At the r2SCAN+rVV10 level, YB3O6 (Cccm) shows a cell volume per atom of 9.7 Å³ per atom.
At the DFT (r2SCAN) level, Ag3Cu14K (P-3m1) shows a cell volume per atom of 16.6 Å³ per atom.
At the DFT (r2SCAN) level, TiTa6V12WS38 (P3) shows a cell volume per atom of 19.3 Å³ per atom.
According to HSE06+D3, CuBTe2 (Pna2_1) has a computed Eg^dir of 1.90 eV, a computed energy gap including spin-orbit interaction of 1.54 eV, a density ρ of 6.61 g/cm3 and an energy relative to the most stable decomposition products of 116 meV/atom.
According to hybrid DFT (HSE06), Ga2MgSiAs4 (I-42m) has a computed bandgap energy of 1.53 eV.
According to DFT (r2SCAN), the (001) facet of baryte (BaSO4) has a surface energy σ of 0.41 J/m².
According to DFT-PBEsol, NiCoWLaSi2 (P3m1) has a bulk elastic modulus of 155 GPa.
At the DFT (r2SCAN) level, CdAl4As4S (R3m) shows a net spin moment of 0.00 Bohr magnetons per atom.